DFT results

* B2 VRu in Pm-3m: PBEsol+DMFT largest screened d-shell local moment in the paramagnetic phase 0.453 μ_B, largest unscreened (instantaneous) d-shell local moment 1.889 μ_B, quasiparticle mass renormalisation 1.384
* Cu3Au-type NbIr3: PBEsol+DMFT largest screened d-shell local moment in the paramagnetic phase 0.038 μ_B, largest unscreened (instantaneous) d-shell local moment 1.691 μ_B, quasiparticle mass renormalisation 1.011
* cubic perovskite BaMoO3 in Pm-3m, -3% uniaxial strain along [111], other dimensions held: PBEsol+DMFT largest screened d-shell local moment in the paramagnetic phase 0.521 μ_B, largest unscreened (instantaneous) d-shell local moment 1.778 μ_B, quasiparticle mass renormalisation 1.540
* Lu2RuP in Amm2, orthorhombic, constrained to the La2RuP lattice: PBEsol+DMFT largest screened d-shell local moment in the paramagnetic phase 0.105 μ_B, largest unscreened (instantaneous) d-shell local moment 1.485 μ_B, quasiparticle mass renormalisation 1.085
* TiO2-II in Pbcn, -1.5% biaxial strain in the (001) plane: PBEsol+DMFT largest screened d-shell local moment in the paramagnetic phase 0.027 μ_B, largest unscreened (instantaneous) d-shell local moment 1.155 μ_B
* Pd3Hg in I4/mmm, tetragonal: PBEsol+DMFT largest screened d-shell local moment in the paramagnetic phase 0.022 μ_B, largest unscreened (instantaneous) d-shell local moment 0.579 μ_B, quasiparticle mass renormalisation 1.045
* Sc2PdCu2 in I4/mmm: PBEsol+DMFT largest screened d-shell local moment in the paramagnetic phase 0.015 μ_B, largest unscreened (instantaneous) d-shell local moment 0.762 μ_B, quasiparticle mass renormalisation 1.004
* 1T-TiTe2 in P-3m1, trigonal, uniaxial strain ε = +0.5% along [1-100]: PBEsol+DMFT largest screened d-shell local moment in the paramagnetic phase 0.127 μ_B, largest unscreened (instantaneous) d-shell local moment 1.544 μ_B, quasiparticle mass renormalisation 1.151
* BiFeO3 in R-3c: PBEsol+DMFT largest screened d-shell local moment in the paramagnetic phase 4.668 μ_B, largest unscreened (instantaneous) d-shell local moment 4.698 μ_B
* Mo2Mn3Si in R-3m, rhombohedral: PBEsol+DMFT largest screened d-shell local moment in the paramagnetic phase 1.204 μ_B, largest unscreened (instantaneous) d-shell local moment 2.275 μ_B, quasiparticle mass renormalisation 2.361
* TiTaNiAu in P4mm, tetragonal: PBEsol+DMFT largest screened d-shell local moment in the paramagnetic phase 0.063 μ_B, largest unscreened (instantaneous) d-shell local moment 1.617 μ_B, quasiparticle mass renormalisation 1.112
* MoPt2-type VPt2, -2.25% (010) biaxial strain, out-of-plane dimension fixed: PBEsol+DMFT largest screened d-shell local moment in the paramagnetic phase 0.262 μ_B, largest unscreened (instantaneous) d-shell local moment 1.881 μ_B, quasiparticle mass renormalisation 1.231
* T′-La2CuO4 in I4/mmm, +1% biaxial strain in the (001) plane: PBEsol+DMFT (remark: doubtful: the run may have ended in a false, metastable or unconverged electronic or spin state) largest screened d-shell local moment in the paramagnetic phase 0.132 μ_B, largest unscreened (instantaneous) d-shell local moment 0.706 μ_B, quasiparticle mass renormalisation 1.345
* Zr2Ti2PbSn in I4mm, tetragonal: PBEsol+DMFT largest screened d-shell local moment in the paramagnetic phase 0.481 μ_B, largest unscreened (instantaneous) d-shell local moment 1.711 μ_B, quasiparticle mass renormalisation 1.391
* NbMn in Pm-3m, cubic: PBEsol+DMFT largest screened d-shell local moment in the paramagnetic phase 0.137 μ_B, largest unscreened (instantaneous) d-shell local moment 1.848 μ_B, quasiparticle mass renormalisation 1.251
* Ti2AgAl3 in Cmmm, orthorhombic, (010) biaxial strain, ε = +1.5%: PBEsol+DMFT largest screened d-shell local moment in the paramagnetic phase 0.205 μ_B, largest unscreened (instantaneous) d-shell local moment 1.664 μ_B, quasiparticle mass renormalisation 1.204
* VW3N4 in Amm2: PBEsol+DMFT largest screened d-shell local moment in the paramagnetic phase 0.233 μ_B, largest unscreened (instantaneous) d-shell local moment 1.751 μ_B, quasiparticle mass renormalisation 1.124
* V2Zn5In in C222, orthorhombic: PBEsol+DMFT largest screened d-shell local moment in the paramagnetic phase 3.133 μ_B, largest unscreened (instantaneous) d-shell local moment 3.444 μ_B
* MnFe2Al3 in Cmmm, orthorhombic: PBEsol+DMFT largest screened d-shell local moment in the paramagnetic phase 2.650 μ_B, largest unscreened (instantaneous) d-shell local moment 3.006 μ_B
* Cu3VS3Se in R3m, rhombohedral: PBEsol+DMFT largest screened d-shell local moment in the paramagnetic phase 0.036 μ_B, largest unscreened (instantaneous) d-shell local moment 1.718 μ_B
* AgPdO2 in Pmmm, orthorhombic: PBEsol+DMFT largest screened d-shell local moment in the paramagnetic phase 0.000 μ_B, largest unscreened (instantaneous) d-shell local moment 0.867 μ_B, quasiparticle mass renormalisation 1.015
* B2 CoAl: PBEsol+DMFT largest screened d-shell local moment in the paramagnetic phase 0.123 μ_B, largest unscreened (instantaneous) d-shell local moment 1.313 μ_B, quasiparticle mass renormalisation 1.369
* Mn2SnSe4 in Cmmm, orthorhombic, constrained to the Mn2SnS4 lattice: PBEsol+DMFT largest screened d-shell local moment in the paramagnetic phase 4.684 μ_B, largest unscreened (instantaneous) d-shell local moment 4.719 μ_B
* CoNiAg4 in P4/mmm, tetragonal, constrained to the CoNiCu4 lattice: PBEsol+DMFT largest screened d-shell local moment in the paramagnetic phase 0.785 μ_B, largest unscreened (instantaneous) d-shell local moment 1.487 μ_B, quasiparticle mass renormalisation 2.174
* MnGaGe in P4/nmm, tetragonal, uniaxial strain ε = -1.6% along [100]: PBEsol+DMFT largest screened d-shell local moment in the paramagnetic phase 2.359 μ_B, largest unscreened (instantaneous) d-shell local moment 2.866 μ_B
* ordered Ta3Mo0.5W1.5 in Amm2, orthorhombic: PBEsol+DMFT largest screened d-shell local moment in the paramagnetic phase 0.089 μ_B, largest unscreened (instantaneous) d-shell local moment 1.718 μ_B, quasiparticle mass renormalisation 1.013
* Be2GeTiP4 in I-4, on the lattice of Be2GeSiP4: PBEsol+DMFT largest screened d-shell local moment in the paramagnetic phase 0.023 μ_B, largest unscreened (instantaneous) d-shell local moment 1.468 μ_B
* V5Si in Cmmm, orthorhombic, P = 4.5 GPa: PBEsol+DMFT largest screened d-shell local moment in the paramagnetic phase 0.342 μ_B, largest unscreened (instantaneous) d-shell local moment 1.887 μ_B, quasiparticle mass renormalisation 1.290
* KRbRuS2Cl4 in I-4m2, tetragonal: PBEsol+DMFT largest screened d-shell local moment in the paramagnetic phase 0.000 μ_B, largest unscreened (instantaneous) d-shell local moment 1.479 μ_B
* TaRuSb in F-43m, cubic: PBEsol+DMFT largest screened d-shell local moment in the paramagnetic phase 0.066 μ_B, largest unscreened (instantaneous) d-shell local moment 1.439 μ_B
* Cs2RuCl6 in Fm-3m, cubic: PBEsol+DMFT largest screened d-shell local moment in the paramagnetic phase 1.757 μ_B, largest unscreened (instantaneous) d-shell local moment 2.135 μ_B
* NbWS4 in P2/m, monoclinic: PBEsol+DMFT largest screened d-shell local moment in the paramagnetic phase 0.136 μ_B, largest unscreened (instantaneous) d-shell local moment 1.675 μ_B, quasiparticle mass renormalisation 1.049